First-principles data

r2SCAN predicts that A7 P has an electrical resistivity of a square nanowire 8 nm wide at room temperature (r2SCAN, with any SOC correction) of 82.6 μΩ cm, a τ_Drude (300 K, r2SCAN, SOC-corrected where applicable) of 12.6 fs, a Ziman resistivity ρe-ph at T = 77 K (r²SCAN plus SOC correction, if any) of 4.68 μΩ cm, a plasma energy ħω_p calculated with r2SCAN, including any SOC shift of 3.16 eV, a (1/ρ)(dρ/dT) of the phonon-limited resistivity at room temperature in r2SCAN with any SOC correction of 0.391 % per K and a r2SCAN electrical resistivity anisotropy ratio (max/min, including any SOC correction) of 1.14.
HSE06 gives V₂Cr₂MgSe₈ (space group Imm2, No. 44) a calculated band gap of 0.29 eV.
perturbation theory (r2SCAN) predicts that rock-salt CdS (space group Fm-3m) (temperature: 600, bands: hse06, carriers: holes, doping: 21) has a high-frequency dielectric constant ε∞ used in the AMSET calculation of 7.8.
HSE06 with spin-orbit coupling where it matters, at 300 K predicts that Al₂Ge₂O₇ (space group C2/c, No. 15) has an electron density-of-states effective mass (HSE06) of 0.40 m₀.
HSE06 predicts that CN (space group Pnnm, No. 58) has a maximum directional lattice thermal conductivity κ_lat at room temperature (BTE with HSE06 force constants) of 962.71 W/(m·K).
r2SCAN+rVV10 gives a Ti₂ErNaO₆(111) slab (space group Pmc2₁, No. 26) a surface energy σ of 1.50 J m⁻².
PBEsol, with HSE06's band energies gives MgCd2S3 (space group Cmc21) a μ_amb of 31.9 cm²/(V s).
HSE06 predicts that baddeleyite-type NbON (space group P21/c) has a maximum directional lattice thermal conductivity κ_lat at room temperature (BTE with HSE06 force constants) of 21.21 W/(m·K).
r2SCAN predicts that In₂CaO₄ (space group Pnma, No. 62) has a net magnetic moment μ of 0.00 μB per atom.
r2SCAN predicts that Tb2Rh4Ga3 (space group Cmce) (remark: 4f moments left out) has a net magnetic moment μ of 0.00 μB per atom.
r2SCAN gives Sc₅La₃O₁₂ (space group Ia3̄d, No. 230) a bulk modulus B0 of 135 GPa.
r2SCAN predicts that Ti₂Sc₂O₇ (space group C2/m, No. 12) (remark: without LO-TO splitting) has a highest optical phonon frequency at Γ of 886 1/cm.
HSEsol gives Cd₂MgO₃ (space group Cmc2₁, No. 36) a V/N of 14.2 Å3/atom.
linear response in r2SCAN gives Mo₂ZrB₂ (space group P4/mbm, No. 127) (spin-orbit: if heavy) an electron-phonon coupling parameter λel-ph of 0.311.
r2SCAN predicts that GaIn₃O₆ (space group R3̄, No. 148) has a calculated band gap of 2.01 eV.
Ziman's formula (on r2SCAN's electron-phonon coupling, with PBEsol's spin-orbit correction) gives Pt₇ZrSr₂Ge₃ (space group I4̄m2, No. 119) a temperature coefficient of resistivity (TCR) due to electron-phonon scattering at room temperature of 0.351 % per K.